DFT results

| formula | case | method | remark | result |
|---|---|---|---|---|
| reaction of adsorbed cyclo[CCCH<sub>2</sub>CH<sub>2</sub>CCCH<sub>2</sub>CH<sub>2</sub>] with adsorbed O to adsorbed cyclo[CCCH<sub>2</sub>CH<sub>2</sub>CCCH<sub>2</sub>CH] and OH on Ir(100) | - | optB88-vdW//rev-vdW-DF2 | the same calculation in rev-vdW-DF2 missed its lab check | E<sub>act</sub> vs. separately adsorbed reactants 1.11 eV |
| reaction of adsorbed Rh(acac) with adsorbed O to give adsorbed Rh and adsorbed CH<sub>3</sub>C(O)<sub>2</sub>CHC(CH<sub>3</sub>)O on Rh(100) | acac: acetylacetonate | rev-vdW-DF2 | this method missed its lab check | E<sub>act</sub> vs. separately adsorbed reactants 1.48 eV |
| the reaction Cu(hfac)(cod)* + H* → Cu(cod)* + Hhfac* on Al-terminated θ-CuAl2(001) precovered with 13.7 H per nm² | 1.83 nm² cell, Hhfac: hexafluoroacetylacetone (enol), cod: 1,5-cyclooctadiene, hfac: hexafluoroacetylacetonate | RPBE//rev-vdW-DF2 | the surface itself rearranges; the layer rearranges into a higher form than its reference, and a lower one may exist; an adsorbed state may be short-lived; it may split as it lands; may include a further rebuilding of the surface; only an estimate, as no saddle converged | E<sub>act</sub> vs. separately adsorbed reactants 1.91 eV |
| reaction CH<sub>3</sub>CH<sub>2</sub>OH* + O* → CH<sub>3</sub>CH<sub>2</sub>O* + OH* on Mo(110) precovered with 10.7 O per nm² | in-plane cell area 1.12 nm² | RPBE//rev-vdW-DF2 | the layer has a lower arrangement that the search missed; the layer rearranges into a higher form than its reference, and a lower one may exist | E<sub>act</sub> vs. separately adsorbed reactants 0.92 eV; reverse activation energy relative to the separately adsorbed products 1.27 eV; transition-state destabilisation relative to the clean surface, both energies referenced to the gas (positive = less stable) 1.05 eV |
| reaction Ru(cod)(CO)3* + O* → Ru(cod)(CO)2* + CO2* on Ru(0001) precovered with 7.5 O per nm² | 1.59 nm² cell, cod: 1,5-cyclooctadiene | optB88-vdW//rev-vdW-DF2 | the same calculation in rev-vdW-DF2 missed its lab check on clean surfaces' barriers; a ligand is bound by another atom than usual; the barrier may be too low, as DFT didn't follow the whole path; DFT didn't follow the whole path | E<sub>act</sub> vs. separately adsorbed reactants 1.82 eV |
| ZrCpCl3* + AlI<sub>3</sub>* → ZrCpCl2* + AlClI<sub>3</sub>* on Al-terminated D0_23-ZrAl<sub>3</sub>(110) | - | optB88-vdW//rev-vdW-DF2 | the same calculation in rev-vdW-DF2 missed its lab check; the saddle has no imaginary mode on a rigid slab; the saddle is mainly another motion than the bond's breaking; further bonds break past the saddle; the top lies below the separated reactants or products | E<sub>act</sub> vs. separately adsorbed reactants 0.38 eV |
| AlH(CH₃)₂Cl* + RuCl₃* → Ru(CH₃)Cl₃* + AlH(CH₃)Cl* step on the (110) surface of RuAl with mixed Al/Ru termination | - | rev-vdW-DF2 | this method missed its lab check; only an estimate, as no saddle converged | E<sub>act</sub> vs. separately adsorbed reactants 0.33 eV |